Simulation summary

Within BEEF-vdW, the intermetallic Ca3La2 (11-20) surface (R-3m, No. 166) (film 3.7 angstroms in thickness) is found to have a DOS near EF (about ±0.2 eV) of 1.991 states/eV per atom.
A (100) slab of Au2Cu8Si (gold copper silicide) (roughly 13 angstroms thick, using the ordered phase's crystallographic axes, outermost gold atoms replaced by lithium) was studied in r2SCAN meta-GGA, where its DOS near EF (about ±0.2 eV) equals 0.307 states/eV per atom.
Within r²SCAN+D3(BJ)+SOC, the intermetallic AgAl (100) surface (C2/m, No. 12) (film 8.2 angstroms in thickness) (remark: doubtful) is found to have a DOS near EF (about ±0.2 eV) of 0.295 states/eV per atom.
Within rev-vdW-DF2, a (11-20)-oriented surface of HfZr2TiN4 (hafnium zirconium titanium nitride) (P3m1, No. 156) (film 6.2 angstroms in thickness) is found to have a DOS near EF (about ±0.2 eV) of 0.571 states/eV per atom.
Within vdW-DF3-opt1, Hf2NiZnN (hafnium nickel zinc nitride) (P4/nmm, No. 129) is found to have a DOS near EF (about ±0.2 eV) of 0.432 states/eV per atom.
intermetallic TiCoNi4Al4 (Cm, No. 8) was studied in HSE06 hybrid DFT, where its DOS near EF (about ±0.2 eV) equals 0.287 states/eV per atom.
intermetallic V3Mo (Fm-3m, No. 225) was studied in r2SCAN meta-GGA, where its DOS near EF (about ±0.2 eV) equals 1.400 states/eV per atom and its mean magnitude of the group velocity on the Fermi surface equals 4.247 10⁵ m/s.
The (100) surface of Zr3TiN4 (I4/mmm) (4.5 Å film) was studied in DFT (PBEsol) (remark: doubtful), where its DOS near EF (about ±0.2 eV) equals 0.477 states/eV per atom.
the intermetallic Sr3Mg2Au3Sn (010) surface (Amm2, No. 38) (film 6.7 angstroms in thickness) was studied in WC, where its DOS near EF (about ±0.2 eV) equals 0.536 states/eV per atom.
Within HSE06 hybrid DFT, the intermetallic Rh2NiAl3 (101) surface (P4/mmm, No. 123) (film 11.2 angstroms in thickness) is found to have a DOS near EF (about ±0.2 eV) of 0.314 states/eV per atom.
The (101) surface of Hf4VGa3 (I4/mcm) (11.6 Å film) was studied in DFT (PBEsol), where its DOS near EF (about ±0.2 eV) equals 1.048 states/eV per atom.
intermetallic ScZrZn2 (Fm-3m, No. 225) was studied in WC, where its DOS near EF (about ±0.2 eV) equals 0.933 states/eV per atom and its mean magnitude of the group velocity on the Fermi surface equals 2.491 10⁵ m/s.
intermetallic MnFePdNi (P3m1, No. 156) was studied in r2SCAN meta-GGA, where its DOS near EF (about ±0.2 eV) equals 0.544 states/eV per atom, its mean magnitude of the group velocity on the Fermi surface equals 4.444 10⁵ m/s, its spin polarization near the Fermi level equals -45.53 % and its max. atomic spin moment ms equals 3.648 μB.
The (0001) surface of Ir (P63/mmc) (6.6 Å film) was studied in DFT (PBEsol), where its DOS near EF (about ±0.2 eV) equals 1.556 states/eV per atom.
Within r2SCAN meta-GGA, ZrMo2Se4Te2 (Cm, No. 8) is found to have a DOS near EF (about ±0.2 eV) of 0.467 states/eV per atom.
Within optPBE-vdW, intermetallic TaNiGa (P-6m2, No. 187) is found to have a DOS near EF (about ±0.2 eV) of 0.758 states/eV per atom and a mean magnitude of the group velocity on the Fermi surface of 2.885 10⁵ m/s.
Within DFT (PBEsol), a (101)-oriented surface of Zr2Ge (zirconium germanide) (I4/mcm, No. 140) (film 6.2 angstroms in thickness) is found to have a DOS near EF (about ±0.2 eV) of 1.054 states/eV per atom.
Within MS-B86bl, the (010) surface of Ti2TaAl3 (Cmmm) (5.9 Å film) is found to have a DOS near EF (about ±0.2 eV) of 0.942 states/eV per atom.
The (100) surface of Sr5Zn2 (C2/c) (9.1 Å film) was studied in SG4, where its DOS near EF (about ±0.2 eV) equals 1.283 states/eV per atom.
Within r2SCAN meta-GGA, the La5NS4 (11-20) surface (R-3m, No. 166) (film 7.9 angstroms in thickness) is found to have a DOS near EF (about ±0.2 eV) of 0.634 states/eV per atom.
the intermetallic Ba8Sr6Ir (0001) surface (R-3, No. 148) (film 14.1 angstroms in thickness) was studied in mBEEF, where its DOS near EF (about ±0.2 eV) equals 1.242 states/eV per atom.
A (100) film of La3Ir (about 11 Å thick, with Ce for the outermost La) was studied in DFT (PBEsol), where its DOS near EF (about ±0.2 eV) equals 2.010 states/eV per atom, its spin polarization near the Fermi level equals 33.77 % and its max. atomic spin moment ms equals 0.840 μB.
A (11-20)-oriented surface of V2GaC (vanadium gallium carbide) (R-3m, No. 166) (film 7.3 angstroms in thickness) was studied in BLYP, where its DOS near EF (about ±0.2 eV) equals 0.719 states/eV per atom.
Within N12, the Y4AsTe3 (100) surface (I4/mmm, No. 139) (film 15.0 angstroms in thickness) is found to have a DOS near EF (about ±0.2 eV) of 0.464 states/eV per atom.
A (111)-oriented surface of Y6Al2N (yttrium aluminum nitride) (Fm-3m, No. 225) (film 16.4 angstroms in thickness) was studied in DFT (PBEsol), where its DOS near EF (about ±0.2 eV) equals 0.912 states/eV per atom.
the intermetallic MnFe2Co (11-20) surface (P-6m2, No. 187) (film 7.3 angstroms in thickness) was studied in vdW-DF-C09 (remark: doubtful), where its DOS near EF (about ±0.2 eV) equals 1.331 states/eV per atom, its spin polarization near the Fermi level equals 0.28 % and its max. atomic spin moment ms equals 2.669 μB.
A (001)-oriented surface of ScPd4As2 (scandium palladium arsenide) (P42/mnm, No. 136) (film 10.0 angstroms in thickness) was studied in HSE06 hybrid DFT, where its DOS near EF (about ±0.2 eV) equals 0.360 states/eV per atom.
Within DFT (PBEsol), the L12 trinickel aluminide (311) surface (film 4.2 angstroms in thickness) is found to have a DOS near EF (about ±0.2 eV) of 1.171 states/eV per atom, a spin polarization near the Fermi level of -33.71 % and a max. atomic spin moment ms of 0.371 μB.
Within HSE06 hybrid DFT, intermetallic RuPt (R-3m, No. 166) is found to have a DOS near EF (about ±0.2 eV) of 0.910 states/eV per atom and a mean magnitude of the group velocity on the Fermi surface of 6.355 10⁵ m/s.
the intermetallic ScIrCoSn (110) surface (F-43m, No. 216) (film 8.9 angstroms in thickness) was studied in r²SCAN+rVV10, where its DOS near EF (about ±0.2 eV) equals 0.353 states/eV per atom, its spin polarization near the Fermi level equals 16.61 % and its max. atomic spin moment ms equals 1.501 μB.
Within r²SCAN+SOC, the (11-20) surface of Ti2InN (P63/mmc) (7.6 Å film) is found to have a DOS near EF (about ±0.2 eV) of 0.607 states/eV per atom.
Within vdW-DF-C09, the intermetallic Ca4PtAu (101) surface (P4/mmm, No. 123) (film 8.1 angstroms in thickness) is found to have a DOS near EF (about ±0.2 eV) of 0.465 states/eV per atom.